Simulation summary

According to OFR2, W(Nb) in δ′-NbN in #194 (1 out of 18) has an electronic density of states near the Fermi level (within about 0.4 eV) of 0.175 states/eV per atom.
At the DFT-LDA level, Br(S) in Sc4As2SeS in #10 (1 out of 4) shows an electronic density of states near the Fermi level (within about 0.4 eV) of 0.454 states/eV per atom.
At the DFT (PBEsol) level, Sn(Ti) in cubic TiAl3 (1 out of 8) shows an electronic density of states near the Fermi level (within about 0.4 eV) of 0.566 states/eV per atom.
At the HISS level, Ba(Sr)^{×} in BaSrPtZn in #160 (cell size N_atoms = 28) shows an electronic density of states near the Fermi level (within about 0.4 eV) of 0.590 states/eV per atom.
According to HSE06 hybrid DFT, V(S)^{×} (next to 4 In) in MgSnIn4S8 in #160 (cell size N_atoms = 28) (remark: doubtful: the average over energy may be far from the value at the Fermi level itself, and can even change the other way) has an electronic density of states near the Fermi level (within about 0.4 eV) of 0.120 states/eV per atom.
According to DFT-LDA, Mo3Si4 in #139 has an electronic density of states near the Fermi level (within about 0.4 eV) of 0.261 states/eV per atom.
According to HSE06 hybrid DFT, Pt(Ti) in NiAs-type TiS (1 out of 18) (remark: doubtful) has an electronic density of states near the Fermi level (within about 0.4 eV) of 0.435 states/eV per atom.
According to HSE12s, L12 Ni3Fe in Pm-3m (remark: doubtful: the run may have ended in a false, metastable or unconverged electronic or spin state) has an electronic density of states near the Fermi level (within about 0.4 eV) of 0.174 states/eV per atom, a spin polarization near the Fermi level of 27.02 % and a largest atomic spin magnetic moment of 3.673 Bohr magnetons. In experiments on it, the ordered moment is 2.97 μB (Cu3Au type, for Fe, ordered, neutron diffraction).
At the r²SCAN+rVV10 level, titanium-site vanadium in C11b Ti2Pd (1 out of 18) shows an electronic density of states near the Fermi level (within about 0.4 eV) of 0.727 states/eV per atom.
At the AM05 level, Sc5As4Se in #12 shows an electronic density of states near the Fermi level (within about 0.4 eV) of 0.234 states/eV per atom.
At the r²SCAN+SOC level, Ag substituting for Pd (site 2 of 2) in BaPd3Ge in Imma (1 in 18) shows an electronic density of states near the Fermi level (within about 0.4 eV) of 0.404 states/eV per atom.
At the DFT-LDA level, La2Ru3RhGe4 in #115 shows an electronic density of states near the Fermi level (within about 0.4 eV) of 0.474 states/eV per atom.
At the r2SCAN meta-GGA level, Li(Pd) in Nb2Pd in #129 (1 out of 8) shows an electronic density of states near the Fermi level (within about 0.4 eV) of 0.790 states/eV per atom.
According to rMS-RPBEl, a neutral H interstitial in WMn2Pt9 in P4/mmm (24-atom cell) has an electronic density of states near the Fermi level (within about 0.4 eV) of 0.622 states/eV per atom, a spin polarization near the Fermi level of 20.33 %, a total spin moment per cell of 19.88 Bohr magnetons and a largest atomic spin magnetic moment of 4.110 Bohr magnetons.
According to r²SCAN+SOC, a neutral Mo vacancy (site 2 of 2) in NbMo5Ir2 in P-4m2 (32-atom cell) has an electronic density of states near the Fermi level (within about 0.4 eV) of 0.971 states/eV per atom.
At the HSE06 hybrid DFT level, a neutral Ge vacancy in Ti2V2GeSi in P4mm (24-atom cell) shows an electronic density of states near the Fermi level (within about 0.4 eV) of 0.526 states/eV per atom.